DFT results

Within optB86b-vdW on r2SCAN geometries, Pd migration by the vacancy mechanism in TiAlN2 (space group I41/amd) (an ordered alloy, on N's site, paired with a vacancy of N) (remark: the same calculation in r2SCAN missed its lab check; diffusion in real samples may be far faster) is found to have an activation energy of diffusion with equilibrium vacancies (against N2) of 6.53 eV.
Cr diffusion by exchange with a vacancy in W (space group Pm-3n) (replacing tungsten, with a tungsten-site vacancy as its partner) was studied in optB86b-vdW on r2SCAN geometries (remark: the same calculation in r2SCAN missed its lab check on differences between solutes), where its activation energy of diffusion with equilibrium vacancies equals 6.24 eV and its activation energy of diffusion at a fixed vacancy concentration equals 2.63 eV.
Within RPBE on r2SCAN geometries, Y diffusion by exchange with a vacancy in Nb (space group Im-3m) (replacing niobium, with a niobium-site vacancy as its partner) (remark: the same calculation in r2SCAN missed its lab check on differences between solutes) is found to have an activation energy of diffusion with equilibrium vacancies of 2.57 eV and an activation energy of diffusion at a fixed vacancy concentration of -0.04 eV.
Ga migration by the vacancy mechanism in Mo3Al (space group Pm-3n) (starting from Ga on Mo's site and a vacancy of Mo, whose lowest pair has Ga moved to Al's site, rich limits set by the pure elements or spontaneous vacancies, ignoring other compounds) was studied in optB86b-vdW on r2SCAN geometries (remark: the same calculation in r2SCAN missed its lab check; an upper bound; diffusion in real samples may be far faster), where its activation energy of diffusion with equilibrium vacancies (Mo-rich) equals 5.33 eV and its activation energy of diffusion with equilibrium vacancies (Al-rich) equals 5.03 eV.
Zn diffusion by exchange with a vacancy in Re (space group P63/mmc) (replacing rhenium, with a rhenium-site vacancy as its partner) was studied in PBEsol on r2SCAN geometries (remark: the same calculation in r2SCAN missed its lab check on differences between solutes), where its activation energy of diffusion with equilibrium vacancies equals 5.12 eV and its activation energy of diffusion at a fixed vacancy concentration equals 1.62 eV.
Within RPBE on r2SCAN geometries, Sn migration by the vacancy mechanism in NbN (space group P-6m2) (on N's site, paired with a vacancy of N, rich limits set by the pure elements or spontaneous vacancies, ignoring other compounds) (remark: the same calculation in r2SCAN missed its lab check; an upper bound; diffusion in real samples may be far faster) is found to have an activation energy of diffusion with equilibrium vacancies (Nb-rich) of 4.90 eV and an activation energy of diffusion with equilibrium vacancies (N-rich) of 6.81 eV.
Within PBEsol on r2SCAN geometries, Rh migration by the vacancy mechanism in TiSi2 (space group Fddd) (starting from Rh on Si's site and a vacancy of Si, whose lowest pair has Rh moved to Ti's site, axes a < b < c, rich limits set by the pure elements or spontaneous vacancies, ignoring other compounds) (remark: the same calculation in r2SCAN missed its lab check; diffusion in real samples may be far faster) is found to have an activation energy of diffusion with equilibrium vacancies (Ti-rich) of 2.14 eV and an activation energy of diffusion with equilibrium vacancies (Si-rich) of 3.14 eV.
Re diffusion by exchange with a vacancy in Ta2C (space group P-3m1) (Ta-substitutional, in a pair with V_Ta, rich limits at Δμ_i = 0 or zero vacancy formation energy, whichever is reached first, without other compounds) was studied in r2SCAN (remark: this method missed its lab check; a structure wasn't relaxed in its final electronic state; diffusion in real samples may be far faster), where its activation energy of diffusion with equilibrium vacancies (Ta-rich) equals 9.01 eV and its activation energy of diffusion with equilibrium vacancies (C-rich) equals 7.91 eV.
Within r2SCAN, Ir diffusion by exchange with a vacancy in TiAl3 (space group I4/mmm) (starting pair Ir_Al–V_Al, lowest pair with Ir at Ti's site, elemental or spontaneous-vacancy rich limits, no competing compounds) (remark: this method missed its lab check; diffusion in real samples may be far faster) is found to have an activation energy of diffusion with equilibrium vacancies (Ti-rich) of 3.10 eV and an activation energy of diffusion with equilibrium vacancies (Al-rich) of 3.68 eV.
Within PBEsol on r2SCAN geometries, Ag diffusion by exchange with a vacancy in TiSi (space group Pnma) (Si-site substitution plus Si vacancy, b < c < a cell convention, element-rich limits at the elemental phases or spontaneous vacancy onset, ignoring other compounds) (remark: the same calculation in r2SCAN missed its lab check; an upper bound; diffusion in real samples may be far faster) is found to have an activation energy of diffusion with equilibrium vacancies (Ti-rich) of 4.16 eV and an activation energy of diffusion with equilibrium vacancies (Si-rich) of 5.87 eV.
Os diffusion by exchange with a vacancy in V2N (space group P-31m) (at a V lattice site with a paired V vacancy, rich limits bounded by the pure elements or by spontaneously forming vacancies, no competing compounds included) was studied in PBEsol on r2SCAN geometries (remark: the same calculation in r2SCAN missed its lab check; diffusion in real samples may be far faster), where its activation energy of diffusion with equilibrium vacancies (V-rich) equals 5.58 eV and its activation energy of diffusion with equilibrium vacancies (N-rich) equals 3.90 eV.
Within RPBE on r2SCAN geometries, Ti diffusion by exchange with a vacancy in ScAl (space group Pm-3m) (Al-substitutional, in a pair with V_Al, rich limits at Δμ_i = 0 or zero vacancy formation energy, whichever is reached first, without other compounds) (remark: the same calculation in r2SCAN missed its lab check; the whole cell distorts, so it may depend on the cell's size; an upper bound; diffusion in real samples may be far faster) is found to have an activation energy of diffusion with equilibrium vacancies (Sc-rich) of 3.02 eV and an activation energy of diffusion with equilibrium vacancies (Al-rich) of 3.88 eV.